DFT results

the study of adsorption in HSE06 (starting from r2SCAN's structures) run on Hf₂SrBaO₆ in #225, (211) surface finished: adsorption energy of F by HSE06 = -0.08 eV
the study of adsorption in HSE06 (starting from r2SCAN's structures) run on alpha-gallium sesquioxide in #167, (0001) surface finished: adsorption energy of F by HSE06 = 1.64 eV
the study of adsorption in HSE06 (starting from r2SCAN's structures) run on In₄Sc₂O₉ in #165, (011̄2) surface finished: adsorption energy of F by HSE06 = 1.15 eV
the study of adsorption in HSE06 (starting from r2SCAN's structures) run on rock-salt CaO in Fm-3m, (110) surface finished: adsorption energy of F by HSE06 = 0.533 eV
the study of adsorption in HSE06 (starting from r2SCAN's structures) run on AcAlO3 in Pm-3m, (211) surface finished: adsorption energy of F by HSE06 = 0.33 eV
the study of adsorption in HSE06 (starting from r2SCAN's structures) run on InLuO₃ in #185, (112̄0) surface finished: adsorption energy of F by HSE06 = 0.91 eV